Calculated properties

## trigonal Sr3Al3TaSi2O14 (P321, no. 150), gap: HSE06, wavelength: 470, thickness: 500
r2SCAN results
calculated Kane energy at the minimum direct band gap: 1.04 eV

## Ba4Ag4Si2Te9 (Pbam)
r2SCAN+rVV10 results
calculated Kane energy at the minimum direct band gap: 0.04 eV

## Magnéli phase V9O17
r2SCAN+U results
calculated Kane energy at the minimum direct band gap: 0.00 eV
calculated optical absorption edge minus bandgap: 0.29 eV
optical birefringence at 589 nm: 0.466
refractive index at 589 nm: 2.40

## CuZnW2O8 (P1), gap: HSE06, wavelength: 589, thickness: 100
r2SCAN+U results
calculated Kane energy at the minimum direct band gap: 0.01 eV

## trigonal InSiTe3 (P-31m, no. 162)
r2SCAN results
calculated Kane energy at the minimum direct band gap: 0.14 eV

## cubic Mg2OsH6 (Fm-3m, no. 225)
r2SCAN results
calculated Kane energy at the minimum direct band gap: 0.00 eV

## tetragonal Ga2TeS2 (I4_1md, no. 109)
r2SCAN results
calculated Kane energy at the minimum direct band gap: 0.50 eV

## wurtzite ZnO (P63mc), gap: G0W0, wavelength: 589, thickness: 500
r2SCAN results
calculated Kane energy at the minimum direct band gap: 3.21 eV

## CuPt-ordered InGaP2 (R3m), gap: HSE06, wavelength: 589, thickness: 500
r2SCAN results
calculated Kane energy at the minimum direct band gap: 4.12 eV

## orthorhombic ZnSiN2 (Pna2_1, no. 33)
r2SCAN results
calculated Kane energy at the minimum direct band gap: 2.26 eV

## trigonal K2AgRhCl6 (P-3m1, no. 164)
r2SCAN+rVV10 results
calculated Kane energy at the minimum direct band gap: 0.00 eV

## bismite (Bi2O3)
r2SCAN results
calculated Kane energy at the minimum direct band gap: 0.95 eV

## KSi3As3 (Pbam)
r2SCAN results
calculated Kane energy at the minimum direct band gap: 0.02 eV

## orthorhombic CuHgInTe3 (C222_1, no. 20)
r2SCAN results
calculated Kane energy at the minimum direct band gap: 6.51 eV

## tetragonal CuCr2O4 (I4_1/amd, no. 141)
r2SCAN+U results
calculated Kane energy at the minimum direct band gap: 0.00 eV
calculated optical absorption edge minus bandgap: 0.17 eV
optical birefringence at 589 nm: 0.250
refractive index at 589 nm: 1.86

## ZnAl2O4 spinel (Fd-3m, no. 227), gap: HSE06, wavelength: 589, thickness: 500
r2SCAN results
calculated Kane energy at the minimum direct band gap: 8.32 eV

## CuGaSiSe4 (I-4)
r2SCAN results
calculated Kane energy at the minimum direct band gap: 5.03 eV

## tetragonal Ag2BeSiTe4 (I-4, no. 82), gap: HSE06, wavelength: 589, thickness: 500
r2SCAN results
calculated Kane energy at the minimum direct band gap: 2.61 eV

## TbVO3 (Pnma)
r2SCAN+U results
remark: 4f levels left out
calculated Kane energy at the minimum direct band gap: 0.00 eV
calculated optical absorption edge minus bandgap: 0.23 eV
optical birefringence at 589 nm: 0.800
refractive index at 589 nm: 2.12

## CdZn2Se3 (Cc)
r2SCAN results
calculated Kane energy at the minimum direct band gap: 11.91 eV

## orthorhombic ordered Sc0.25Al0.75N (Amm2, no. 38)
r2SCAN results
calculated Kane energy at the minimum direct band gap: 0.02 eV

## freieslebenite AgPbSbS3, gap: HSE06, wavelength: 589, thickness: 500
r2SCAN+rVV10 results
calculated Kane energy at the minimum direct band gap: 0.19 eV

## zincospiroffite (Zn2Te3O8), gap: HSE06, wavelength: 589, thickness: 500
r2SCAN results
calculated Kane energy at the minimum direct band gap: 0.75 eV

## CdAlSbS (Pca21), gap: G0W0, wavelength: 589, thickness: 30
r2SCAN results
calculated Kane energy at the minimum direct band gap: 3.89 eV

## Y3Sc2Ga3O12 garnet
r2SCAN results
calculated Kane energy at the minimum direct band gap: 4.23 eV

## tetragonal Sr2GaTaO6 (I4/m, no. 87), gap: HSE06, wavelength: 589, thickness: 500
r2SCAN results
calculated Kane energy at the minimum direct band gap: 0.00 eV

## scheelite SrWO4, gap: HSE06, wavelength: 589, thickness: 500
r2SCAN results
calculated Kane energy at the minimum direct band gap: 0.00 eV

## orthorhombic AgSbSiO5 (Pnna, no. 52), gap: G0W0, wavelength: 589, thickness: 500
r2SCAN results
calculated Kane energy at the minimum direct band gap: 0.00 eV

## tetragonal ordered In0.75Al0.25P (I-42m, no. 121)
r2SCAN+rVV10 results
calculated Kane energy at the minimum direct band gap: 8.87 eV

## orthorhombic CuAlSnS4 (Imma, no. 74), gap: HSE06, wavelength: 589, thickness: 500
r2SCAN results
calculated Kane energy at the minimum direct band gap: 0.85 eV

## BiTeI (P3m1)
r2SCAN+rVV10 results
calculated Kane energy at the minimum direct band gap: 0.82 eV
calculated optical absorption edge minus bandgap: 0.09 eV

## orthorhombic InAlSeS2 (Cmc2_1, no. 36)
r2SCAN+rVV10 results
calculated Kane energy at the minimum direct band gap: 0.87 eV